Calculated properties

[HSE] YBi2OsO7 (space group Amm2): calculated least direct gap = 1.76 eV